Simulation summary

crystal & case & theory & remark & result \\
\hline
amorphous SiO2 slab bearing 4.1 OH per square nanometer of surface & band of the antisymmetric C-H stretch of CH3 bonded to C (2 modes per cell) at the reacting site after the step O-H* + Si(nPr)(OMe)3 → O-Si(nPr)(OMe)2* + MeOH, 1.5 nm² per periodic cell & rev-vdW-DF2 & one small patch, and a learned potential made the glass; the product may have lower forms & mean length of the stretching bonds 1.102 Å \\
otherwise H-passivated Si(001)-(2×1) surface & band of the symmetric Ge-H stretch of GeH3 bonded to Ge (2 modes per cell) at the reacting site after the step Ge2H6(g) → GeH3* + GeH3* (at the two atoms of one dimer (bare Ge and bare Ge)), 2.4 nm² per periodic cell & rev-vdW-DF2 & the product may have lower forms & mean length of the stretching bonds 1.542 Å \\
hydroxylated α-Al2O3(0001), with 15.3 bridging OH per nm² & band of the symmetric Si-C stretch of CH3 bonded to Si (one mode per cell) at the reacting site after the step O-H* + SiMe3(NMe2) → O-SiMe3* + HNMe2, 1.4 nm² cell & PBEsol & the product may have lower forms & mean length of the stretching bonds 1.887 Å \\
H-covered In0.5Ga0.5P(001)-2×2 & band of the P-P stretch of PH2 bonded to P (mixed with the motion of the slab's own bonds; one mode per cell) at the reacting site after the step PH3(g) + H* → PH2* + H2(g) (at a surface P atom; with one H on each dimer), 1.3 nm² per periodic cell & r²SCAN+rVV10 & the product may have lower forms & mean length of the stretching bonds 2.186 Å; Cartesian force constant between the bond's two atoms (along the bond) 9.8 eV/Å²; share of the named motion in the band 77 % \\